Computed values

[rev-vdW-DF2] conversion of Ir(acac)(CO)2* to co-adsorbed Ir(CO)2* and acac* on Ir(111) covered beforehand with 5.6 CO per nm², 1.61 nm² cell, acac: acetylacetonate (remark: DFT didn't follow the whole path): Ir–O distance in the transition state, breaking bond = 2.12 Å, rigid-slab imaginary frequency at the first-order saddle point, given as a positive number = 97 cm^-1, net QTAIM charge on the adsorbate in the transition state = -0.25 e, ΔZPE‡ (forward) = -0.07 eV